First-principles data

compound	space group	case	method	remark	result
Hf₅NiSb₃	P6₃/mcm, No. 193	partner: MgO(001), face: (0 0 1)	r²SCAN+rVV10	-	work of adhesion Wad on MgO(001) (r2SCAN+rVV10) 0.99 J/m2
Ru₄Be₃Si	P4/mmm, No. 123	(1 1 3) surface plane	r²SCAN	-	WF 4.7 eV
Lu on BeTe(001)	-	-	r²SCAN	-	interfacial energy γ -1.23 J/m2
TiO₂ (110) (P4₂/mnm)/orthorhombic Ca₂SnO₄ (010) stack	-	-	r²SCAN+rVV10	-	work of separation per unit area 1.53 J/m2; shortest interatomic distance across the interface 1.79 Å; potential step due to the interface dipole 2.49 eV
BaZrO₃/BaSnO₃ heterostructure, coherently strained to (001)-oriented BaZrO₃	-	-	a dielectric-dependent hybrid + SOC	this method failed a lab check: barrier for electrons	Ec(BaSnO₃) - Ec(BaZrO₃) -2.61 eV
cubic AlP (110)/rhombohedral Sr₃V₂O₈ (01-12) stack	-	-	r²SCAN+rVV10	-	work of separation per unit area 1.57 J/m2; shortest interatomic distance across the interface 1.84 Å; potential step due to the interface dipole 2.39 eV
Li3Zn2Be8B3O16	Pc	-	r²SCAN	-	incompressibility 191 GPa
F-43m InAs(110) on P3121 Te(10-10)	-	-	r²SCAN+rVV10	-	work of separation per unit area 0.538 J/m2; shortest interatomic distance across the interface 2.67 Å; potential step due to the interface dipole -0.0712 eV
TaN (10-10) (P-62m)/orthorhombic ZnSiN₂ (120) stack, lattice match 2	-	-	r²SCAN+rVV10	-	shortest interatomic distance across the interface 1.75 Å; potential step due to the interface dipole -0.0647 eV
F-43m GaSb(110) on R-3c LaAlO3(11-20)	-	-	r²SCAN+rVV10	-	work of separation per unit area 0.734 J/m2; shortest interatomic distance across the interface 1.94 Å; potential step due to the interface dipole 0.912 eV
tetragonal TiAlN₂ (001) [rock salt (100)]/cubic KZnF₃ (110) stack, lattice match 3	-	-	r²SCAN+rVV10	-	shortest interatomic distance across the interface 1.89 Å; potential step due to the interface dipole -2.94 eV
Fm-3m Cu(111) on Fm-3m CaF2(111)	-	-	r²SCAN+rVV10	this method failed a lab check: work of separation	work of separation per unit area 0.435 J/m2
amorphous B2O3 on GaN	-	-	r²SCAN	a learned potential made the glass	insulator density 1.55 g/cc; ion-clamped dielectric constant of the insulator 1.93
Si₂Ta₂O₉ in contact with GaN	-	-	r²SCAN	a learned potential made the glass	insulator density 4.57 g/cc; ion-clamped dielectric constant of the insulator 2.94
Fm-3m BaF2(110) on Fm-3m BaSe(100)	-	-	r²SCAN+rVV10	-	work of separation per unit area 0.389 J/m2; shortest interatomic distance across the interface 2.79 Å; potential step due to the interface dipole -1.10 eV
cubic Ag (111)/hexagonal Na₃Sb (0001) contact	-	-	r²SCAN+rVV10 with HSE06 band edges	this method failed a lab check: a barrier's change between two metals on one substrate	Schottky barrier Φn 0.121 eV; Schottky barrier Φp 0.766 eV
MgAl₂O₄ (001)/TiN (001) interface	-	-	r²SCAN+rVV10	this method failed a lab check: a work of adhesion's change between two substrates	interface separation energy 2.38 J/m2; work of adhesion (limited to the metal's work of cohesion) 2.38 J/m2
cubic CsF (100)/tetragonal ZnSnAs₂ (100)	-	-	r²SCAN+rVV10 with HSE06 band edges	-	Ev(CsF) - Ev(ZnSnAs₂) -4.78 eV; Ec(CsF) - Ec(ZnSnAs₂) 1.92 eV
orthorhombic Sr₂Sn (100)/tetragonal CuInS₂ (103)	-	-	r²SCAN+rVV10 with HSE06 band edges	-	Ev(Sr₂Sn) - Ev(CuInS₂) 0.357 eV; Ec(Sr₂Sn) - Ec(CuInS₂) -0.304 eV
P-3m1 SiTe2(0001) on F-43m ZnS(111)B, fit 3	-	-	r²SCAN+rVV10	this method failed a lab check: work of separation	work of separation per unit area 0.490 J/m2
TiTe₂–monolayer MoSe₂ interface	-	-	r²SCAN+rVV10 with HSE06 band edges	this method failed a lab check: a barrier's change between two contacts, against spectra	Schottky barrier Φn 1.14 eV; Schottky barrier Φp 0.663 eV
Ni₂TiIn	Fm-3m, No. 225	-	GGA-PBEsol	-	incompressibility 167 GPa
In3ClF2	P21/m	-	HSE06	-	computed Eg^dir 1.33 eV; computed band-gap energy (incl. SOC) 0.23 eV
hexagonal V₂AlC (0001)/cubic MgO (100) contact	-	-	r²SCAN+rVV10 with HSE06 band edges	this method failed a lab check: a barrier's change between two metals on one substrate	Schottky barrier Φn 2.62 eV; Schottky barrier Φp 4.08 eV